compound, case, method, remark, result
amorphous In-Ga-Zn-O (In:Ga:Zn = 2:1:1), "Ga atom (bonded to 4 O; 3.63 Å from the defect) at an O vacancy holding two H (charge 0; as two H on metals; the missing O was bonded to 3 In and 1 Zn; nearest metals In at 2.0 Å, In at 2.2 Å, In at 2.3 Å, Zn at 3.1 Å and Ga at 3.6 Å)", LAK on r²SCAN geometries, such values missed their lab check; a learned potential made the glass, ⁷¹Ga NMR quadrupolar coupling parameter C_Q 18.4 MHz
amorphous In-Ga mixed oxide with a molar In-to-Ga ratio of 1:5, "In atom (with a share of the trapped electrons; neighbours O at 2.15, 2.15, 2.28 and 2.35 Å; nearest metal In at 2.94 Å; 2.03 Å from the defect) at an O vacancy (charge 0; the missing O was bonded to 2 In and 2 Ga; nearest metals In at 2.0 Å, In at 2.0 Å, Ga at 2.1 Å, Ga at 2.5 Å and Ga at 3.1 Å)", r²SCAN ΔSCF, not checked against measurements; a learned potential made the glass, core-electron binding energy shift ΔCEBE of In 3d from the In mean in the defect-free film -0.43 eV
the coincidence interface of Si-terminated CoSi2(111) with N-terminated wurtzite AlN(000-1), "matched at 9:13 surface cells, rotated by 13.9°, AlN strained by 0.7% and 0.7%", PBEsol, not checked against measurements; an idealized interface, "work of cleaving inside the CoSi2, leaving its interfacial layer attached 3.02 J m⁻²"
elementary step CHCH2CCCHCHC* + O* → CHCHCCCHCHC* + OH* on Ir(211), -, harmonic transition-state theory on rev-vdW-DF2, this method missed its lab check on barriers, "log₁₀(k_1/s⁻¹), forward step, per site with θ = 1 for each adsorbed reactant, T = 200 °C 3.6; log₁₀(k_1/s⁻¹), forward step, per site with θ = 1 for each adsorbed reactant, T = 300 °C 5.2; log₁₀(k_1/s⁻¹), forward step, per site with θ = 1 for each adsorbed reactant, T = 400 °C 6.4; base-10 logarithm of the per-site reverse rate constant in s⁻¹ at 300 °C and unit coverages 4.5"
amorphous Ga2O3, "Ga atom (bonded to 5 O at 1.89 to 2.06 Å), defect-free, quenched sample 1", r²SCAN with semicore states, such values missed their lab check; a learned potential made the glass, ⁷¹Ga NMR quadrupolar coupling parameter C_Q -7.1 MHz
clean GaN(10-10) surface, "reaction B(C2H5)3(g) → B(C2H5)2* + C2H5* (dissociative adsorption; B(C2H5)2 goes to the N atom and C2H5 to the Ga atom) at two top atoms that surface each other across a trough (bare Ga and bare N), 1.32 nm² surface cell", ωB97M-V//r²SCAN+rVV10, r2SCAN+rVV10 missed its lab check on barriers, "activation energy with respect to the adsorbed reactant 0.50 eV; TS energy vs. separated reactants -1.18 eV; ΔE‡_rev 0.85 eV; overall reaction barrier, maximum energy rise from any state to a subsequent state 0.50 eV"
product-side complex on the gas-phase ligand-exchange pathway from GaF3 + TiCl4 to GaClF2 + TiCl3F, singlet state, r²SCAN-D4//ωB97X-D3(BJ), not checked against measurements, enthalpy relative to the separated reactants at 298 K -165.8 kJ mol⁻¹
bare TiN(100), "reaction Ru(C6H6)(chd) → Ru(chd)* + C6H6* (Ru(C6H6)(chd) = (benzene)(1,3-cyclohexadiene)ruthenium) at a full inhibitor layer of acetic acid (bound by AcOH → C2H3O2* + ½ H2; 5.6 per nm²), 1.78 nm² cell", r²SCAN+rVV10, "not checked against measurements; from a constrained structure, not a true saddle", "apparent activation energy relative to the separated reactants 5.71 eV; energy barrier with respect to the adsorbed state 6.31 eV; change in transition-state energy on inhibition, inhibited minus uninhibited, most favourable site on each surface 6.67 eV"
F on O's site in amorphous In-Ga-Zn oxide (In:Ga:Zn = 1:3:2), "mean over sites, Fermi level at the conduction band minimum, against ½F2 and ½O2", HISS, a learned potential made the glass; not checked against measurements, formation energy in charge state +1 0.22 eV
the gas-phase ligand exchange NbI5 + SiH2Cl2 → NbClI4 + SiH2ClI, -, CCSD(T)//ωB97X-D3(BJ), not checked against measurements, ΔH of reaction at 298 K 14.8 kJ mol⁻¹
gaseous ZrCp2Me⁻, "singlet, anion of: bis(cyclopentadienyl)(methyl)zirconium", ωB97X-D3(BJ), a ground state's spin is unsure, minimum Zr–C distance between central atom and ligand 2.347 Å; longest center-to-ligand Zr–C distance 2.550 Å; angle between the Zr–C bond and the Zr–Cp centroid vector 110 degrees; angle subtended at Zr by the centres of the cyclopentadienyl rings 140 degrees
Sb in place of one Si atom 0.4 Å below the Si-terminated ZrSi2(021) surface, axes c < a < b, BEEF-vdW on rescaled rev-vdW-DF2 geometries, the same calculation in rev-vdW-DF2 missed its lab check on pure metals, "E_subst for Sb replacing Si, with μ(Sb) = E(SbH3, gas) − (3/2)E(H2, gas) and μ(Si) = E(solid Si) per atom -2.27 eV; segregation energy E_seg with respect to the same type of site at a depth of 5.3 Å (negative if this site is favoured) -1.54 eV"
reaction Mo((CH3)3CN)2(HN(CH3)2)(N(CH3)2)N* → Mo((CH3)3CN)2(N(CH3)2)N* + HN(CH3)2* on Mo/N-terminated β-Mo2N(001), -, RPBE//rev-vdW-DF2, "only an estimate, as no saddle converged; the top lies below the separated reactants or products", "forward barrier E_a,fwd, referenced to the adsorbed reactant -0.34 eV"
gaseous Ga(SMe)3, name: tris(methanethiolato)gallium, PBE0-D3(BJ)//ωB97X-D3(BJ), not checked against measurements, IP_vert 8.56 eV; IP_ad 8.46 eV; electron affinity (adiabatic) 0.84 eV; vertical detachment energy of the anion 2.03 eV
gas-phase reaction GeMe3(OMe) → GeHMe3 + HCHO, -, r²SCAN-D4//PBE0-D3(BJ), not checked against measurements, "ΔH^‡(298 K), single step 251.5 kJ mol⁻¹"
CaF2 (111) surface, "reaction Ca* + 2 F* + HBr(g) → Ca vacancy + CaFBr(g) + HF(g) at a top Ca atom (originally bonded to 7 F), 1.52 nm² surface cell", HSE06-D3(BJ)//r²SCAN+rVV10, r2SCAN+rVV10 missed its lab check on which materials etch, overall reaction energy per atom removed 5.99 eV